Computed values

When Ge–Si bond cleavage in GeH<sub>2</sub>(SiH<sub>3</sub>)-SiH<sub>3</sub> (a cluster model of SiGe) by F⁻ in aqueous solution (3 further explicit waters, etchant at 1 mol/L, direct path with no adduct) is calculated with r2SCAN-D4/SMD//B3LYP-D4 (remark: this method missed its lab check; ωB97M-V's barriers for Ge and SiGe are far above those from measured etch rates), the Gibbs energy barrier at 25 °C (largest rise from the reactants or any minimum reached first) is 174.2 kJ/mol and the log10 of the Eyring rate per bond in s⁻¹ (25 °C, 1 mol/L of etchant) is -17.7. When the gas-phase ion-pair formation e⁻ + SiHMe → SiMe⁺ + H⁻ + e⁻ is calculated with CCSD(T)//ωB97X-D3(BJ) (remark: not checked against measurements), the thermochemical threshold energy at 0 K is 9.51 eV. We ran optB88-vdW//rev-vdW-DF2 on IrH(PF3) adsorbed on Si-terminated IrSi(011) (axes b < a < c) (remark: the same calculation in rev-vdW-DF2 missed its lab check) and found that its formation energy (against Ir(s), HF(g), PH3(g) and H2(g)) is -3.25 eV. When the etch step (*Ge)2(*SiH)GeH + H2O(g) → (*Ge)2GeH(OH) + *SiH2 (H2O breaking the Ge-Si dimer bond) on H-terminated Si<sub>0.5</sub>Ge<sub>0.5</sub>(100)-(2×1) surface with one H per dimer atom (1.22 nm² cell) is calculated with rev-vdW-DF2//r2SCAN+rVV10 (remark: not checked against measurements; one random arrangement of the alloy), the adsorption energy before reaction (negative if bound) is -0.21 eV and the reaction energy (from the separated reactants to the product) is -0.06 eV. We ran ωB97M-V/SMD//B3LYP-D4 on aqueous Ge–Si scission in a GeH<sub>2</sub>(SiH<sub>3</sub>)-SiH<sub>3</sub> cluster used to model SiGe (H2O as the attacking species, F⁻ as the assisting anion) (3 further explicit waters, etchant at 1 mol/L, direct path with no adduct) (remark: this method missed its lab check; rough, as its top isn't a saddle; ωB97M-V's barriers for Ge and SiGe are far above those from measured etch rates) and found that its Gibbs energy barrier at 25 °C (largest rise from the reactants or any minimum reached first) is 174.1 kJ/mol, its log10 of the Eyring rate per bond in s⁻¹ (25 °C, 1 mol/L of etchant) is -17.7 and its log10 of the second-order Eyring rate constant per bond in L mol⁻¹ s⁻¹ (25 °C, dilute limit) is -17.7. We ran PBEsol (partly with r2SCAN force constants) + T-matrix and Boltzmann transport on an As interstitial defect in zinc-blende boron phosphide in #216 (charge -1, no free-carrier scattering) (remark: the same calculation in r2SCAN missed its lab check on dopants that give free carriers; from a small supercell, whose images affect the defect strongly) and found that its threshold defect concentration (lowering the lattice thermal conductivity at 300 K by 10%) is 8.5e+17 cm⁻³ and its threshold defect concentration (lowering the lattice thermal conductivity at 300 K by 50%) is 1.8e+19 cm⁻³. We ran PBEsol ΔSCF on r2SCAN geometries on an Al atom (bonded to 4 O at 1.74 to 1.79 Å; 3.6 Å into the amorphous Al2O3 from the electrode's outer plane) in a stack of amorphous Al2O3 between TaN(001) electrodes with 4.8 more O per nm² (remark: atoms' shifts narrowly missed their lab check; one small model of the interface; the stack has a lower, rebuilt form; the shift's zero is unsure by a few tenths of an eV; the frozen core made Al's shifts 12% off in test molecules) and found that its core-level Al 2p binding-energy shift (relative to the mean line 3 to 5.5 Å from the metal in the amorphous Al2O3) is -0.49 eV, its initial-state part of the Al 2p shift (relative to the mean line 3 to 5.5 Å from the metal in the amorphous Al2O3) is -0.47 eV and its final-state (screening) part of the Al 2p shift (relative to the mean line 3 to 5.5 Å from the metal in the amorphous Al2O3) is -0.02 eV. When Cl on the Ni site at the (110) twin boundary in MnP-type NiSi (2.94 solute atoms per nm²) is calculated with LAK + Landauer transport (remark: the same calculation in r2SCAN missed its lab check on pure metals' clean boundaries; the solute changed the boundary's structure), the specific resistance added to the clean boundary's is 0.8 fΩ m², the specific resistance is 1.99 fΩ m², the mean electron reflection probability is 54.4 % and the Landauer conductance per area is 0.2735 ×10¹⁵ S/m². When the gas-phase dissociative electron attachment e⁻ + PhEt → C8H9 (SMILES C[CH]c1ccccc1) + H⁻ (parent molecule: ethylbenzene) is calculated with ωB97M-V//ωB97X-D3(BJ) (remark: not checked against measurements), the thermochemical threshold energy at 0 K is 2.94 eV. We ran rev-vdW-DF2//r2SCAN+rVV10 on the reaction HF(g) → HF(surface, split or whole) on α-cristobalite SiO2(101) with 4.9 F per nm², after adsorbing 4.9 HF per nm² (1.63 nm² cell) (remark: not checked against measurements; a rebuilt layer, which a real surface needn't reach) and found that its mean reaction energy (from zero up to this coverage) is -0.53 eV and its mean reaction energy (from 3.7 per nm² up to this coverage) is -0.60 eV. We ran HSE06 on TiNi2Cu in Pmmn (with the a axis shorter than b) (remark: not checked against measurements) and found that its Fermi surface area summed over both spins is 25.6 Å⁻², its mean Fermi velocity is 5.84 ×10⁵ m/s and its density of states at the Fermi level is 0.346 states/(eV atom). We ran r2SCAN+rVV10//rev-vdW-DF2 on the dissociation of adsorbed AlBrI into adsorbed AlI and Br on the Al/Sc-terminated Al<sub>3</sub>Sc(111) surface (remark: this method puts whole depositions too far uphill) and found that its reaction energy (each species adsorbed separately) is -0.21 eV. When the bimolecular gas-phase abstraction step H + HfCl<sub>4</sub> → HfCl<sub>3</sub> + HCl is calculated with PBE0-D3(BJ)//ωB97X-D3(BJ) (remark: the same calculation in ωB97M-V missed its lab check on activation energies; the saddle lies below the separated products; strong spin-orbit coupling is left out), the activation enthalpy at 298 K (from separated reactants, doublet path) is 67.3 kJ/mol. When the gas-phase dissociative electron attachment e⁻ + Sn(iPr)(NMe2) → Sn(iPr)⁻ + NMe2 is calculated with ωB97M-V//ωB97X-D3(BJ) (remark: not checked against measurements), the thermochemical threshold energy at 0 K is 1.73 eV. When adsorption system of SiCl<sub>4</sub> on hydroxylated Al<sub>2</sub>O<sub>3</sub>(0001) (α phase), 15.3 bridging OH nm^-2 (coverage 0.73 per nm², intact) is calculated with r2SCAN+rVV10, the net Bader charge on the adsorbate is 0.01 e and the vacuum level shift on adsorption is -0.01 eV. We ran r2SCAN+rVV10 on Ta(NMe2)5 adsorbed on bare amorphous InGaZnO4 (coverage 0.86 per nm², intact) (remark: not checked against measurements; partly dissociated, with a bond stretched by over 18%; one small patch, and a learned potential made the glass; at best metastable, as a reacted form is lower in r2SCAN+rVV10; a bond of the surface opens) and found that its adsorption energy (negative if bound) is -3.58 eV. When Ag segregated at the Σ3 (112)[1-10] symmetric tilt grain boundary in fcc Cu (one solute atom per 0.63 nm²) is calculated with r2SCAN (remark: only its sign was checked against measurements), the Rice-Wang change in the work of separation per solute atom (negative if embrittling) (solute left where the cleavage finds it) is -0.17 eV and the change in the work of separation per area (solute left where the cleavage finds it) is -0.04 J/m². When the reaction HfBr2* + 2 F* → Hf vacancy + HfF2Br2(g) at a top Hf atom (originally bonded to 6 F) on amorphous HfF<sub>4</sub> (1.39 nm² cell) is calculated with ωB97M-V//r2SCAN+rVV10 (remark: not checked against measurements; one site of one small amorphous model), the desorption energy of the etch product is 3.01 eV. When a Sn–Si defect pair (Sn<sub>Hf</sub>–Si<sub>Hf</sub>) in monoclinic hafnium dioxide in #14 (charge 0, atom: Sn with 6 O at 2.00 to 2.12 Å, part of the defect) is calculated with r2SCAN, the Bader charge of Sn (ground state) is 2.55 e. When m-phase Hf<sub>0.5</sub>Zr<sub>0.5</sub>O<sub>2</sub> (P21/c) containing yttrium at 12.5% and tungsten at 6.25% of all cations (stress-free, one quasi-random Hf13Zr13Y4W2O64 cell) is calculated with LDA (remark: not checked against measurements), the mean optical permittivity is 5.23. We ran RPBE on rescaled r2SCAN geometries on a free-standing (110) slab, 0.67 nm thick, of metallic rhodium in #225 (5 atomic layers, with 9.8 H atoms/nm² adsorbed in an ordered layer on the top face, 300 K, current along [1-10]) (remark: not checked against measurements; functionals differ widely on its moments) and found that its ballistic conductance per width (Fermi level shifted by -0.2 eV) is 12.8 G₀/nm, its ballistic conductance per width (Fermi level shifted by -0.1 eV) is 12.6 G₀/nm, its ballistic conductance per width (Fermi level shifted by +0.1 eV) is 14.1 G₀/nm and its ballistic conductance per width (Fermi level shifted by +0.2 eV) is 14.7 G₀/nm. When the reaction [C2H3O2]* + HfCl4 → Cl* + [C2H3O2]HfCl3* at a full inhibitor layer of acetic acid (bound by AcOH + OH* → C2H3O2* + H2O; 3.8 per nm²) on disordered RuO2 layer on Ru(0001), with 3.8 OH per nm² (a model of ruthenium's native oxide) (1.57 nm² cell) is calculated with rev-vdW-DF2//r2SCAN+rVV10 (remark: not checked against measurements; its electronic state is in doubt; one patch of a glass that a learned potential made; other bonds change too), the reaction energy (from the separated reactants to the adsorbed products) is 0.13 eV. We ran PBEsol on a Ge atom occupying a P lattice site in zinc-blende indium(III) phosphide (charge -1) and found that its on-site force constant of Ge (in any direction) is 10.7 eV/Å². When antipolar orthorhombic (Pbca) ZrO2 with Y on 3.12% of the cation sites and Nb on 3.12% of the cation sites (stress-free, one quasi-random Zr30YNbO64 cell) is calculated with r2SCAN+rVV10 (remark: not checked against measurements), the energy relative to the polar Pca21 phase is -14.0 meV per formula unit. When O3 adsorbed on fluorinated bixbyite Y2O3(111), with 3.1 bridging F per nm² (coverage 0.52 per nm², intact) is calculated with r2SCAN+rVV10 in VASP (remark: not checked against measurements; the gap nearly closes, so it's sensitive to the cell and method), the adsorption energy (negative if bound) is -1.14 eV. We ran r2SCAN+rVV10 on Hf<sub>0.5</sub>Zr<sub>0.5</sub>O<sub>2</sub> (polar orthorhombic Pca2₁) doped with Gd on 6.25% of the cation sublattice and charge-balanced by vacancies on 1.56% of O sites ((111) film at -3% biaxial strain, one quasi-random Hf15Zr15Gd2O63 cell, uniform polarization reversal with oxygen crossing the cation planes, through Pbcm) (remark: 4f levels left out) and found that its volume per cation site (at the transition state) is 32.37 Å³ and its calculated band gap (at the transition state) is 3.8 eV. When the gas-phase dissociative ionization e⁻ + PCl2(NEtMe) → PCl(NEtMe)⁺ + Cl + 2 e⁻ is calculated with PBE0-D3(BJ)//ωB97X-D3(BJ) (remark: not checked against measurements), the thermochemical threshold energy at 0 K is 10.08 eV. We ran ωB97X-D3(BJ) on gaseous GaBr2⁻ (singlet, anion of: gallium dibromide) and found that its Hirshfeld charge on the Ga atom is -0.05 e and its Hirshfeld charge on each Br atom is -0.47 e. We ran ωB97M-V//ωB97X-D3(BJ) on the dissociative attachment process e + CHFBr<sub>2</sub> → Br + CHFBr⁻ in the gas phase (remark: not checked against measurements) and found that its thermochemical threshold energy at 0 K is 1.33 eV. We ran DD-PBE0 on fluorine incorporated in place of oxygen in an amorphous Ga-Zn-O network (Ga-to-Zn ratio of 5 to 1) (at an O site originally bonded to Ga at 1.82 Å, Ga at 1.84 Å, Ga at 1.95 Å, Fermi level at the conduction band minimum, against ½F2 and ½O2) (remark: a learned potential made the glass; not checked against measurements; one site in one model; may include the glass's own relaxation; the ion has left its site, so it's more like an interstitial near a neutral vacancy) and found that its formation energy (charge -1) is -0.21 eV. We ran LDA on wurtzite-type GaN with scandium substituted on 33.3% of the cation sites ((0001) film at +1% biaxial strain, one quasi-random Ga32Sc16N48 cell, single domain) (remark: the same calculation in r2SCAN+rVV10 missed its lab check) and found that its piezoelectric constant d33,f of a clamped film (along its normal) is 10.75 pm/V. We ran r2SCAN-D4//ωB97X-D3(BJ) on the reactant complex of the gas-phase protolysis Co(acac)2 + HCOOH → Co(HCOO)(acac) + Hacac (quartet; Hacac: acetylacetone (enol), acac: acetylacetonate) (remark: not checked against measurements) and found that its enthalpy at 298 K relative to the separated reactants is -50.1 kJ/mol.